Computed values

At the MACE-MPA-0 (machine-learned potential) level, Mg4Rh8AlSi3 (Pm-3m, No. 221) shows an energy of formation of -0.80 eV/atom.

According to PET-MAD-S 1.6 (machine-learned potential), W2MoN3 (P-6m2, No. 187) has an energy of formation of -0.28 eV/atom.

According to vdW-DF3-opt1, RbKAuBr4 (Pmmm, No. 47) has an energy of formation of -1.32 eV/atom.

According to GGA-PBEsol, Ag3Al (C2/m) (remark: doubtful: it relaxed to a cell whose proportions differ from the given one's by over 8%) has an energy of formation of -0.09 eV/atom.

According to HSE06 hybrid DFT, Ta2Ti3Nb4 (Fmmm) has an energy of formation of 0.09 eV/atom.

At the r2SCAN meta-GGA level, Cd8MgSnS2Te4Se4 (P2/m, No. 10) shows an energy of formation of -0.58 eV/atom.

At the r2SCAN+rVV10 level, Nb2SnTe6 (C2/m, No. 12) shows an energy of formation of -0.40 eV/atom.

According to HSE06 hybrid DFT, CaTl2Br4 (C2/m) has an energy of formation of -1.53 eV/atom.

At the optB88-vdW level, a sheet of HfPt2Se3Te3 (Cm) (1 layer) (remark: doubtful: it includes the strain energy of another functional's geometry) shows an energy of formation of -0.49 eV/atom.

According to SCAN+rVV10, a two-dimensional crystal of HgPtCl6 (C2/m, No. 12) (1L) has an energy of formation of -0.62 eV/atom.

At the r2SCAN meta-GGA level, Ti2W (P21/m, No. 11) shows an energy of formation of 0.03 eV/atom.

According to OFR2, Cu3NiAl6 (Amm2, No. 38) has an energy of formation of -0.20 eV/atom.

At the r2SCAN+rVV10 level, Mg2In3 (R-3m) shows an energy of formation of -0.09 eV/atom.

According to r2SCAN meta-GGA, Hf2AlB6 (P6/mmm, No. 191) has an energy of formation of -0.66 eV/atom.

At the HSE06 hybrid DFT level, Ni3Se4O10Cl2 (C2/m, No. 12) (remark: not the ground state) shows an energy of formation of -0.99 eV/atom.

According to DFT-LDA, Sr3IrN3 (P63/m) (remark: doubtful: it includes the strain energy of another functional's geometry) has an energy of formation of -0.99 eV/atom.

According to r2SCAN meta-GGA, V4Ru3Co (P4/mmm, No. 123) has an energy of formation of -0.28 eV/atom.

According to r2SCAN+D3(BJ), Hf2TiSnS8 (C2/m, No. 12) has an energy of formation of -1.46 eV/atom.

At the N12 level, SnPtS2Se2 (C2, No. 5) shows an energy of formation of -0.12 eV/atom.

According to GGA-PBEsol, La4SeS3 (Pm-3m, No. 221) has an energy of formation of -2.19 eV/atom.

According to r2SCAN meta-GGA, CdHg3S2TeSe (Imm2, No. 44) has an energy of formation of -0.31 eV/atom.

At the optPBE-vdW level, a sheet of ZrMoSe4 (Cm) (1 layer) (remark: doubtful: it includes the strain energy of another functional's geometry) shows an energy of formation of -0.81 eV/atom.

At the PET-OMat-S+D3(BJ) (machine-learned potential) level, Ti2Pt2GaSb (I-42d, No. 122) shows an energy of formation of -0.81 eV/atom.

According to revTPSS, cobalt arsenide sulfide (P213, No. 198) (remark: doubtful: it includes the strain energy of another functional's geometry) has an energy of formation of -0.47 eV/atom.

At the HSE06 hybrid DFT level, Ti5As2S (Pbam, No. 55) (remark: doubtful: it includes the strain energy of another functional's geometry) shows an energy of formation of -1.09 eV/atom.

At the GGA-PBEsol level, SnPb5SeS5 (Pm) shows an energy of formation of -0.53 eV/atom.

According to r2SCAN+rVV10, Hf2TiNi (P4/mmm, No. 123) has an energy of formation of -0.18 eV/atom.

According to rev-vdW-DF2, CuSiO3 (Pmma) (remark: not the ground state) has an energy of formation of -1.96 eV/atom.

According to PET-MAD-S 1.6 (machine-learned potential), Cs2AsPS6 (Imm2) has an energy of formation of -0.77 eV/atom.

According to r2SCAN+D4, a two-dimensional crystal of In2S2Se (R-3m, No. 166) (1L) has an energy of formation of -0.70 eV/atom.

According to r2SCAN meta-GGA, Cs4MgP2 (R-3m, No. 166) has an energy of formation of -0.45 eV/atom.

According to SevenNet-0 (machine-learned potential), a two-dimensional crystal of V2Sn2S5Se3 (Cm, No. 8) (1L) (remark: doubtful: it includes the strain energy of another functional's geometry) has an energy of formation of -0.57 eV/atom.